First-principles data

| Compound | Symmetry | Case | Theory | Remark | Substitution energy [eV] |
|---|---|---|---|---|---|
| Zr3Mo3N4 (zirconium molybdenum nitride) | R32 | tantalum replacing zirconium (Ta_Zr), 1 out of 12 | r2SCAN+SOC | doubtful: it includes the strain energy of another functional's geometry | 1.1 |